DFT results

Al₄V₂O₉ (P3̄c1); r²SCAN+U; lowest zone-centre optical mode frequency: 83 cm-1
MgZnS2 (P-4m2); r²SCAN+rVV10; lowest zone-centre optical mode frequency: 106 cm-1; maximum phonon frequency ω_max at Γ (with NAC): 427 cm-1; average polar-mode frequency ⟨ω⟩: 299 cm-1
Ga2TeS2 (I41md); r²SCAN+rVV10; lowest zone-centre optical mode frequency: 55 cm-1; maximum phonon frequency ω_max at Γ (with NAC): 392 cm-1; average polar-mode frequency ⟨ω⟩: 132 cm-1
AlGeTe3 (P-31m); r²SCAN+D4; lowest zone-centre optical mode frequency: 63 cm-1; maximum phonon frequency ω_max at Γ (with NAC): 301 cm-1; out-of-plane static dielectric constant: 6.52
Li5Fe3Sb2O10 (P1); r²SCAN+U; lowest zone-centre optical mode frequency: 63 cm-1
double perovskite NiMnSc₂O₆; r²SCAN; lowest zone-centre optical mode frequency: 83 cm-1
Sr₂Mn₂Sb₂O (P6₃/mmc); r²SCAN+rVV10; lowest zone-centre optical mode frequency: 42 cm-1
Ca₃Fe₂Zr₂SiO₁₂ (I4₁/acd); r²SCAN+U; lowest zone-centre optical mode frequency: 77 cm-1
CaLaFeSbO₆ (P1); r²SCAN+U; lowest zone-centre optical mode frequency: 85 cm-1
Na₇Cd₅ (C2/m); r²SCAN+rVV10; lowest zone-centre optical mode frequency: 22 cm-1; highest Γ-point phonon frequency without LO–TO splitting: 179 cm-1
BaPr₃Ni₂O₈ (Amm2); r²SCAN+U; lowest zone-centre optical mode frequency: -104 cm-1
CrP₂O₇ (P2₁); r²SCAN; lowest zone-centre optical mode frequency: 75 cm-1